Computed values

| crystal | case | functional | remark | result |
|---|---|---|---|---|
| hydroxylated monoclinic ZrO2(-111), with 4.5 bridging OH per nm² | - | r²SCAN ΔSCF on r²SCAN+rVV10 geometries | its lab check passed, but had no case like this; its calibration, in a metal, may not carry over | Zr 3d5/2 binding energy (interior line, about 5 Å deep, referenced to the vacuum level, calibrated to one measured line) 186.10 eV |
| α-cristobalite SiO2(101) with 4.9 single silanols per nm² | Zr atom (in C8H26N4Zr; bonded to 4 N, and to 2 O of the surface) of reacted Zr(NMe2)4 (turned into C8H26N4Zr (with H2 from the slab, on O)), coverage 0.61 per nm² | PBEsol ΔSCF on r²SCAN+rVV10 geometries | its lab check passed, but had no case like this; its calibration, in a metal, may not carry over; other products may be lower; less sure for a transition metal in a compound | Zr 3d5/2 XPS binding energy referred to the vacuum level of the surface before adsorption and calibrated to a single measured peak 186.57 eV |